Crystal & Space group & Case & Method & Result \\
\hline
In4PSb3 & P-4m2 & - & r2SCAN & softest optical mode frequency at q = 0 (negative if unstable) 33.81 cm-1 \\
W3AlC2 & P6_3/mmc & - & PET-MAD-S 1.6 (machine-learned potential) & softest optical mode frequency at q = 0 (negative if unstable) 41.48 cm-1 \\
TiSiC2 & P3m1 & - & PBE & softest optical mode frequency at q = 0 (negative if unstable) 95.33 cm-1; one-third of the trace of the high-frequency dielectric tensor 12.59; static refractive index n(0) averaged over directions 3.548 \\
BaSrZr2Se6 & P-6m2 & - & PET-OMat-S (machine-learned potential) & softest optical mode frequency at q = 0 (negative if unstable) -82.60 cm-1 \\
TiTaNb2Ir8 & R3m & - & PET-OMat-S (machine-learned potential) & softest optical mode frequency at q = 0 (negative if unstable) -99.11 cm-1 \\
Co5Cu3 & P-6m2 & - & EAM (force field) & softest optical mode frequency at q = 0 (negative if unstable) 44.84 cm-1 \\
SnZnTe2 & R-3m & - & MACE-MPA-0 (machine-learned potential) & softest optical mode frequency at q = 0 (negative if unstable) 25.71 cm-1 \\
CoRhAsBi & P3m1 & - & PET-OMat-S (machine-learned potential) & softest optical mode frequency at q = 0 (negative if unstable) 100.9 cm-1 \\
Li3Sb & Fm-3m & - & PBE & softest optical mode frequency at q = 0 (negative if unstable) 168.5 cm-1; one-third of the trace of the high-frequency dielectric tensor 10.18; static refractive index n(0) averaged over directions 3.191; birefringence (ne − no) 0.000 \\
GaCN2 & P63/mmc & - & PET-OMAD-S (machine-learned potential) & softest optical mode frequency at q = 0 (negative if unstable) 76.21 cm-1 \\
ZnMg & P4/mmm & - & WC & softest optical mode frequency at q = 0 (negative if unstable) 216.2 cm-1 \\
cubic ZrO2 & - & at 16 GPa & rigid-ion Morse (force field) & softest optical mode frequency at q = 0 (negative if unstable) 498.9 cm-1 \\
PtSeTe & P3m1 & - & PBE+D3(BJ) & softest optical mode frequency at q = 0 (negative if unstable) 122.9 cm-1 \\
Ni3Cu3Sn2 & R3m & - & PET-OMat-S (machine-learned potential) & softest optical mode frequency at q = 0 (negative if unstable) 50.89 cm-1 \\
hexagonal WSi2 & P6_222 & -1% biaxial strain in the (11-20) plane & PBEsol & softest optical mode frequency at q = 0 (negative if unstable) 157.0 cm-1 \\
orthorhombic perovskite BaPbO3 & - & +1% uniaxial strain along [100] & r2SCAN & softest optical mode frequency at q = 0 (negative if unstable) 50.52 cm-1 \\
HfTe2 & P-3m1 & -3% uniaxial strain along [1-100] & PBE+D3(BJ) & softest optical mode frequency at q = 0 (negative if unstable) 103.4 cm-1 \\
rock-salt InN & Fm-3m & -1.5% biaxial strain in the (001) plane & RPBE & softest optical mode frequency at q = 0 (negative if unstable) 170.0 cm-1 \\
Ti4Al2CO & P-3m1 & - & MACE-MPA-0 (machine-learned potential) & softest optical mode frequency at q = 0 (negative if unstable) 100.2 cm-1 \\
Sr2Ca2Sb2O & Imm2 & - & PBEsol & softest optical mode frequency at q = 0 (negative if unstable) 63.28 cm-1 \\
ZrTiN2 & P4/mmm & - & PBE & softest optical mode frequency at q = 0 (negative if unstable) 216.5 cm-1 \\
orthorhombic CrB & - & - & PBEsol & softest optical mode frequency at q = 0 (negative if unstable) 285.1 cm-1 \\
hcp Ru & P63/mmc & - & GFN1-xTB (tight binding) & softest optical mode frequency at q = 0 (negative if unstable) 157.2 cm-1 \\
H2ZrWO6 & R-3 & - & PET-OMAD-S (machine-learned potential) & softest optical mode frequency at q = 0 (negative if unstable) -1410 cm-1 \\